Ga5AlP6 (space group C222, #21), -2.4% biaxial strain in the (001) plane by r²SCAN → a 5.326 Å, b-axis lattice constant 15.98 Å, unit-cell parameter c 5.569 Å, calculated density 3.935 g/cc, nearest-neighbor distance averaged over all atoms 2.341 Å, shortest Ga–neighbor distance in the first coordination shell 2.340 Å
Co3Fe (space group Pm-3m, #221) by AM05 → net magnetization 1.73 μB per atom
ordered Mg0.5Zn0.5O (space group R-3m, #166), -1.5% biaxial strain in the (0001) plane by r²SCAN → elastic strain energy 5.439 meV/atom, average in-plane stress (tensile positive) -6.094 GPa
SnGeSiN4 (space group P21/m, #11), -1% biaxial strain in the (001) plane by LDA → maximum first-shell bond length around tin 2.029 Å, strain component in the direction normal to (001) 0.882 %